First-principles data

According to LC-ωPBE-D3(BJ)/SMD//B3LYP-D4, the cleavage of the Si–Si bond in the Si cluster model Si(SiH3)(OH)2-SiH3 by H3PO4 in water (direct mechanism with no adduct intermediate, 3 additional explicit waters, etchant concentration 1 mol/L) (remark: this method missed its lab check) has a G_rel of the reactant complex (RC) at 25 °C, with the infinitely separated reactants set to zero of 16.7 kJ mol⁻¹, a relative free energy of the TS (Si-O formation, Si-Si cleavage and 3 H transfers, separated reactants = 0, 25 °C) of 106.9 kJ mol⁻¹ and a free energy of the product complex with respect to the isolated reactants at 25 °C of -87.3 kJ mol⁻¹.

According to harmonic transition-state theory on optB88-vdW//rev-vdW-DF2, SiH3SiH2SiH2(a) → SiH3SiH2(a) + SiH2(a), NiSi(111), Ni/Si termination (remark: the same calculation in rev-vdW-DF2 missed its lab check on barriers; the surface itself rearranges) has a lg(k_fwd/s⁻¹) at 200 °C of 6.1, a lg(k_fwd/s⁻¹) at 300 °C of 7.1, a lg(k_fwd/s⁻¹) at 400 °C of 7.8 and a log10 of the site-normalized backward rate constant in s⁻¹ at unit coverages, 300 °C of 0.9.

According to one-shot HSE06 on r²SCAN+rVV10 orbitals and geometries, a substrate-free brookite-type TiO2 film ((010) orientation, 3 cation layers) (Miller indices referred to a 9.2 × 5.4 × 5.1 Å cell, clean surface) (remark: not checked against measurements; the k-mesh can miss a band edge) has a VBM depth below the mean vacuum level of the two faces of 8.54 eV.

According to collision theory for hard spheres 5 Å across, the gas-phase oxidative addition NbCp(CO)3 + HCl → NbHCpCl(CO)3 (remark: not checked against measurements; no saddle was found, and the real rate may be far lower; may be far slower at low pressure) has a log10 of an upper bound on the high-pressure-limit rate coefficient in cm³ molecule⁻¹ s⁻¹ at 100 °C of -9.4, a log10 of an upper bound on the high-pressure-limit rate coefficient in cm³ molecule⁻¹ s⁻¹ at 200 °C of -9.4, a log10 of an upper bound on the high-pressure-limit rate coefficient in cm³ molecule⁻¹ s⁻¹ at 300 °C of -9.3 and a log10 of an upper bound on the high-pressure-limit rate coefficient in cm³ molecule⁻¹ s⁻¹ at 400 °C of -9.3.

According to r²SCAN+rVV10, a Si DB with three O nearest neighbours near the Si(001)/SiO2 interface (model #2) (2.6 Å into the amorphous SiO2 from interface 1, total charge 0, reaction: Si• + NH3 → Si-NH2 + H) (remark: one path at one site in one model; the released atom ends up bonded, not free; an end point may not be fully relaxed; not checked against measurements) has a formation energy of the initial state from the neutral dangling bond and gas-phase NH3 of 0.07 eV.

At the ωB97M-V/C-PCM//B3LYP-D4 level, aqueous Si-Si hydrolysis in SiGe modeled as the Si(GeH3)(SiH3)(OH)-SiH3 cluster (in neat water with 3 additional explicit waters, direct route without adduct formation) (remark: this method missed its lab check; the change with temperature is unreliable) shows a lg(k/s⁻¹) per bond from Eyring theory in pure H2O at 80 °C of -6.4 and a lg(k/s⁻¹) per bond from Eyring theory in pure H2O at 160 °C of -4.4.

According to DFT-HSE06, N on O's site in amorphous Ga-Zn oxide (Ga:Zn = 2:1) (at an O site originally bonded to Ga at 1.82 Å, Ga at 1.84 Å, Zn at 1.95 Å) (remark: a learned potential made the glass; not checked against measurements, and a related check on crystals missed; one site in one model) has an O vacancy filling energy relative to ½N2 (q = 0 empty, q = -1 filled, EF at the CBM, negative if exothermic) of -0.19 eV and an O vacancy filling energy relative to ½N2 (q = +2 empty, q = -1 filled, EF at the CBM, negative if exothermic) of -1.35 eV.

At the vdW-DF2 level, ethyl mercaptan adsorbed on the clean (111) surface of nickel (intact molecule, surface coverage 1.20 nm^-2) (remark: at best metastable, as a reacted form is lower in r2SCAN+rVV10) shows a shortest S_ads–Ni_surf bond distance of 2.31 Å.

At the ωB97M-V//r²SCAN+rVV10 level, Sn(NMe2)4 adsorbed on α-cristobalite SiO2(101) with 4.9 single silanols per nm² (intact molecule, surface coverage 0.61 nm^-2) (remark: the same calculation in r2SCAN+rVV10 missed its lab check) shows a binding energy to the surface (negative if bound) of -1.28 eV.

At the harmonic transition-state theory on optB88-vdW//rev-vdW-DF2 level, *HCHO → *CH2 + *O on Mo3Si(110) (Si-terminated) (remark: the same calculation in rev-vdW-DF2 missed its lab check on barriers) shows a lg(k_fwd/s⁻¹) at 200 °C of 7.2, a lg(k_fwd/s⁻¹) at 300 °C of 8.2, a lg(k_fwd/s⁻¹) at 400 °C of 9.0, a log10 of the site-normalized backward rate constant in s⁻¹ at unit coverages, 300 °C of 0.6 and a log10 γ at 300 °C, γ = reaction probability per gas-surface collision of 0.0.

According to transition-state theory on rev-vdW-DF2//r²SCAN+rVV10, the reaction [C6H17N2Si]* + HfI4 → I* + [C6H17N2Si]HfI3* at a full inhibitor layer of bis(dimethylamino)dimethylsilane (bound by SiMe2(NMe2)2 → SiC6H17N2* + ½ H2; 1.9 per nm²) on bare Ru(0001) surface (supercell area 1.57 nm², p_gas = 10 Pa) (remark: not checked against measurements; a higher saddle may lie on the way; an unconfirmed saddle; the product can fall back, so it assumes a further step that takes 1 s; with estimated vibrations) has a common logarithm of the net per-site reaction rate in s⁻¹ at 150 °C, competition from other reactions ignored of -4.5, a common logarithm of the net per-site reaction rate in s⁻¹ at 250 °C, competition from other reactions ignored of -4.7 and a common logarithm of the net per-site reaction rate in s⁻¹ at 350 °C, competition from other reactions ignored of -6.2.

At the ωB97M-V//ωB97X-D3(BJ) level, the gas-phase dissociative ionization e⁻ + GeCl2(PMe3) → GeCl(PMe3)⁺ + Cl + 2 e⁻ (remark: not checked against measurements) shows a thermochemical threshold at 0 K of 10.03 eV.

According to LAK on r²SCAN geometries, a Zn atom (bonded to 4 O at 1.88 to 2.11 Å) in amorphous Ga-Zn oxide (Ga:Zn = 5:1) (defect-free, quenched sample 2) (remark: such values missed their lab check; a learned potential made the glass) has a C_Q (e²qQ/h) of ⁶⁷Zn of 40.9 MHz.

At the rev-vdW-DF2 level, the reaction TaHF4* + H* → TaF4* + H2* on Al-terminated Al3Ta(110) shows a breaking Ta-H bond distance at the TS of 1.92 Å, a dTS(H–H) of the forming bond of 0.94 Å, an absolute value of the transition-state imaginary frequency, frozen slab of 221 cm-1, a q_ads(TS), net Bader charge of -2.00 e and a ΔE_ZPE‡ for the forward reaction of 0.01 eV.

According to rev-vdW-DF2, Hf_ad on free-standing ML h-BN (remark: the conduction band edge is a weakly bound state; such values missed their lab check) has a trap depth Ec − Et (2+/+) of 5.95 eV, a trap depth Ec − Et (+/0) of 3.08 eV and a trap depth Ec − Et (0/-) of 0.27 eV.

According to DD-r²SCAN + one-dimensional multiphonon theory with HSE06 coupling, carbon at a substitutional site complexed with the vacancy in Ge-I (μ_tot(q = -2) = 2 μB, μ_tot(q = -3) = 1 μB) (remark: the spin is unsure; less sure for a partly filled level; depends on the cell's size; from an extrapolated curve; such values missed their lab check badly, and real capture can be far faster) has an electron capture cross section by direct multiphonon emission at room temperature for the defect in charge state -2 of 6.1e-17 cm².

According to rev-vdW-DF2, the reaction CH3I* → CH3* + I* on Si-terminated NbSi2(10-12) (remark: this method missed its lab check) has a forward barrier Ea,fwd, referenced to the adsorbed reactant of 0.63 eV and a saddle-point energy with respect to the gaseous reactant of -0.05 eV.

At the HSE06 on r²SCAN geometries level, an O atom (bonded to 2 In and 1 Zn; 3.89 Å from the defect) at an O vacancy holding one H (charge +1; as H on metal; the missing O was bonded to 3 In; nearest metals In at 2.0 Å, In at 2.1 Å, In at 2.8 Å, In at 3.3 Å and In at 3.7 Å) in amorphous In-Zn oxide (In:Zn = 2:1) (remark: such values missed their lab check; a learned potential made the glass) shows an electric quadrupole coupling constant C_Q of the O-17 nucleus of -3.73 MHz.

At the DFT-r2SCAN level, an O atom (bonded to 3 In and 1 Zn; 3.28 Å from the defect) at an O vacancy holding two H (charge +2; as one H on metal and a hydroxyl; the missing O was bonded to 1 Ga and 3 Zn; nearest metals Zn at 1.8 Å, Zn at 1.9 Å, Zn at 2.7 Å, Ga at 3.1 Å and In at 3.4 Å) in InGaZnO4 (amorphous) (remark: such values missed their lab check; a learned potential made the glass) shows an electric quadrupole coupling constant C_Q of the O-17 nucleus of -3.42 MHz and an EFG tensor asymmetry of 0.32.

At the HSE06 ΔSCF level, the mean line of the regular As atoms inside the GaAs in a stack of commensurately strained Al0.25Ga0.75As on (001) GaAs (remark: one small model of the interface; the alloy is an ordered stand-in) shows an As 3d core-electron binding energy shift (ΔCEBE) from gas-phase AsH3 (vacuum-level reference) to the solid (GaAs VBM reference) of -8.40 eV.

According to DFT (LDA), rutile TiO2 with 1 Ti replaced by Ba and 2 O by F in a supercell of 8 formula units (lowest-energy configuration found, zero stress, space group Imm2, ideal rutile axes a ≤ b) (remark: not checked against measurements; the rutile cell is partly reconstructed; undoped rutile TiO2 comes out much too soft; includes local shifts around the defects) has an average Ti polar off-centering along a of 0.017 Å, an average polar displacement of Ti along b of 0.017 Å, a mean polar off-centring of titanium along the c axis of 0.000 Å and an ionic polarization calculated from formal charges of 7.4 μC/cm2.

At the ωB97M-V//ωB97X-D3(BJ) level, gaseous Ta (name: tantalum atom) (remark: not checked against measurements; an atom's spin-orbit lowering may be too small) shows an adiabatic IE of 7.71 eV.

According to r²SCAN+rVV10, a cluster of 6 Rh atoms on the bare (0001) surface of α-Al2O3 (lowest-energy structure found, unreacted with the surface) (remark: this method missed its lab check; the flat form isn't level) has an island binding energy per atom with respect to well-separated adatoms (> 0 if bound) of 1.65 eV, an energy cost of splitting off one atom as an isolated adatom of 2.20 eV, a per-atom energy with the bulk metal as zero of 2.03 eV, a mean adsorption energy per atom relative to free atoms (positive = exothermic) of 3.76 eV, an E_4 + E_2 − EN (adsorbed clusters, N the total number of atoms) of 2.94 eV and an E_3 + E_3 − EN (adsorbed clusters, N the total number of atoms) of 3.58 eV.

At the LAK on r²SCAN geometries level, Ti-doped InGaZnO4 (R3m, 11.1% of Ga sites substituted, 1.4×10²¹ cm⁻³) (ordered uncharged dopants in a crystal with separate gallium and zinc layers, r2SCAN-optimized lattice of the undoped material, spin-orbit effects ignored) (remark: not checked against measurements) shows a Fermi level position above the CBM (pristine host, same electron density, compensating jellium) of 1.312 eV.